DFT results

r2SCAN meta-GGA run on PdZn4 (I4/m), (110) surface finished: workfunction = 3.8 eV
r2SCAN meta-GGA run on (100) LaSb₃Se₆ surface (P2₁/m) finished: E_surf = 0.1 J m⁻²
r2SCAN+rVV10 run on Sn₁₅TaTe₁₆ (R3m) finished: magnetization M = 0.1 μB/atom
r2SCAN+rVV10 run on (110) Ca₄Sb₂Te surface (Fd-3m) (remark: may be polar) finished: E_surf = 0.7 J m⁻²
DFT (PBEsol) run on Y₄AsTe₃ (Cmmm) finished: V/N = 27 A^3/atom
r2SCAN meta-GGA run on ZnBe2S3 (Cmc21) finished: magnetization M = 0.0 μB/atom
r2SCANh run on Sc₂₄In₇AsS₄₈ (R3) finished: bandgap calculated with spin–orbit coupling (SOC) = 2.25 eV, ρ_calc = 3.40 g/cm^3, energy above the convex hull of competing phases = 52 meV atom⁻¹
TASK run on BeGeAs₂ (I-42d) finished: calculated TASK band gap indirectness (E_dir − E_g) = 0.52 eV
r2SCAN meta-GGA run on Zr₆Ta₆F (Fd-3m), spin-paired calculation finished: V/N = 20 A^3/atom
r2SCAN, for its lowest face run on Ba₃LaO₄ (C2/m) finished: surface energy = 0.38 J m⁻², work function = 2.72 eV
r2SCAN meta-GGA run on Zr₃Sn₄Sb₂ (C2) finished: resistivity × mean free path (ρλ) = 24.8 10⁻¹⁶ Ω m², ρλ along the best axis = 22.9 10⁻¹⁶ Ω m², resistivity–mean free path product along the least favorable axis = 27.4 10⁻¹⁶ Ω m², current spin polarization (I_maj − I_min)/(I_maj + I_min) = 0.00 %
r2SCAN meta-GGA run on (311) Ca₃Zr₂O₇ surface (Cmcm) finished: E_surf = 1.3 J m⁻²
r2SCAN meta-GGA run on C6N16 (P63/m) finished: ρ_calc = 1.73 g/cm^3, energy above the convex hull of competing phases = 425 meV atom⁻¹, cohesive energy (E_coh) = 5.15 eV per atom
HISS run on Ra₃Ga₂O₆ (I4/mmm) finished: calculated bandgap energy E_g from HISS = 2.84 eV, calculated HISS minimum direct gap minus fundamental gap = 0.38 eV
r2SCAN0 run on Sr₁₆RuSi₇O₃₂ (P1) finished: E_f = -3.2 eV per atom
r2SCAN meta-GGA run on Tl6TeO6 (R-3) finished: ρ_calc = 9.50 g/cm^3, energy above the convex hull of competing phases = -40 meV atom⁻¹, cohesive energy (E_coh) = 3.37 eV per atom